First-principles data

When GaPOTeSe2 in P1 is calculated with TM, the effective mass of electrons is 0.64 mₑ.

When Cd2GeSiAs4 in I-4 is calculated with TASK, the effective mass of electrons is 0.08 mₑ.

When Ca2AuO2Br in R-3m is calculated with HSE06, the effective mass of electrons is 0.53 mₑ.

When Ga4Al3Sb7 (gallium aluminum antimonide) in R3m is calculated with PBEsol, the effective mass of electrons is 0.03 mₑ.

When Be2Zn2TeSe3 in Pm is calculated with r2SCAN, the effective mass of electrons is 0.21 mₑ.

When KNa2SbO4 in I-42m is calculated with LDA, the effective mass of electrons is 0.46 mₑ.

When RbKMgGeO4 in I-4 is calculated with optPBE-vdW, the effective mass of electrons is 0.41 mₑ.

When BaSbAsO6 in P312 is calculated with WC, the effective mass of electrons is 0.43 mₑ.

When Cu2SnSSe2 in Cmc2_1 is calculated with HSE06, the effective mass of electrons is 0.09 mₑ.

We ran HLE17 on ordered MgS0.2Te0.8 in R3m and found that its effective mass of electrons is 0.32 mₑ.

When CaAgSb (calcium silver antimonide) in F-43m is calculated with vdW-DF-cx (remark: doubtful: the gap is so narrow that the bands may be inverted), the effective mass of electrons is 0.40 mₑ.

We ran r2SCAN on Sc2MgSe4 (scandium magnesium selenide) in R3m and found that its effective mass of electrons is 1.10 mₑ.

When MgSiF6 in Fm-3m is calculated with MS0, the effective mass of electrons is 0.57 mₑ.

When MgAg2SiSSe3 in Cm is calculated with BLYP, the effective mass of electrons is 0.14 mₑ.

We ran HSE06 on cubic perovskite BaSiO3 in Pm-3m and found that its effective mass of electrons is 0.26 mₑ.

When KAgZnSeS in P-1 is calculated with r2SCAN, the effective mass of electrons is 0.32 mₑ.

We ran PBEsol on Zn3HgS2Se2 in R3m and found that its effective mass of electrons is 0.09 mₑ.

We ran r2SCAN on BeNa2SnS4 (beryllium sodium tin sulfide) in I-4 and found that its effective mass of electrons is 0.41 mₑ.

We ran PBEsol on MgCaZn3Se5 (magnesium calcium zinc selenide) in Imm2 and found that its effective mass of electrons is 0.15 mₑ.

We ran r2SCAN on ScInAl2N4 (scandium indium aluminum nitride) in C2/m and found that its effective mass of electrons is 0.61 mₑ.

We ran PBEsol on RbBa2TaO5 (rubidium barium tantalum oxide) in Immm (remark: doubtful: two programs disagree under PBEsol) and found that its effective mass of electrons is 1.53 mₑ.

We ran r2SCAN on Ba2SrLa4O9 (barium strontium lanthanum oxide) in R3 and found that its effective mass of electrons is 0.62 mₑ.

When MgSc2SiO6 in R-3 is calculated with r2SCAN, the effective mass of electrons is 1.87 mₑ.

When Ba2BiI (barium bismuth iodide) in R-3m is calculated with LDA, the effective mass of electrons is 0.31 mₑ.